First-principles data

| crystal | space group | method | volume per atom [Å^3/atom] |
|---|---|---|---|
| TiGeO4 | I-4m2, tetragonal | PBEsol | 11.1 |
| InAl3P3As | Pm, monoclinic | LDA | 21.7 |